Calculated properties

2H-CuAlO2 in P63/mmc, -1% biaxial strain in the (11-20) plane / PET-OMat-S (machine-learned potential) / total energy per atom referenced to zero strain: 2.854 meV per atom / mean in-plane stress σ∥ (positive = tensile): -4.576 GPa
Rb2Zn2OSe2 in C2/m, +2% uniaxial strain along [100] / PBEsol / calculated Eg: 1.80 eV
monoclinic ordered InSe0.5S0.5 in P2/m / MGGAC / average electron effective mass: 0.42 m_0
RuIr7 in Fm-3m / PBEsol+DMFT / long-time d-shell moment in the paramagnet (maximum over sites): 0.113 μB / max. instantaneous d moment: 1.561 μB / mass enhancement m*/m: 1.033
cubic Cr2 Ti1 in Fd-3m, under +2.25% shear between [001] and [110] / r2SCAN / avg. NN distance rNN: 2.533 angstrom / d_min(Cr–first shell): 2.393 angstrom / longest Cr bond length in the first coordination shell: 2.431 angstrom
Rb2Ca2H4ClF in I4/mmm / SG4 / formation energy: -1.13 eV per atom
orthorhombic K2 O3 Ti1 in Imm2 / PET-MAD-S 1.6 (machine-learned potential) / cell volume per atom: 15.6 Å^3/atom
tetragonal Ga1 Rh3 in I4/mmm / LDA / DOS near EF (about ±0.2 eV): 0.816 states/eV per atom / mean Fermi velocity ⟨vF⟩: 2.274 10⁵ m/s
trigonal F6 Ga1 In1 Mn1 in P312, (0001) biaxial strain, ε = +3% / PET-OMat-S (machine-learned potential) / total energy per atom referenced to zero strain: 8.448 meV per atom / mean in-plane stress σ∥ (positive = tensile): 2.607 GPa
RuAgO3 in Pmmm / MACE-MPA-0 (machine-learned potential) / formation energy: -0.79 eV per atom
hexagonal As1 Li1 Sr1 in P6_3/mmc / PBEsol / directional harmonic mean hole mass ⟨1/mh*⟩⁻¹: 0.198 m_0 / VRH shear modulus G: 35.68 GPa / VRH-averaged elastic modulus E: 83.82 GPa / C11: 99.64 GPa / C12: 18.16 GPa
tetragonal ordered HfSi0.5Ge0.5O4 in I-4m2 / r2SCAN / isotropic average of the lattice thermal conductivity tensor at 300 K: 13.02 W/(m·K) / lattice thermal conductivity perpendicular to the c axis at 300 K: 12.90 W/(m·K) / c-axis phonon thermal conductivity κph at T = 300 K: 13.26 W/(m·K) / average κL at 300 K (isotopically pure): 13.10 W/(m·K)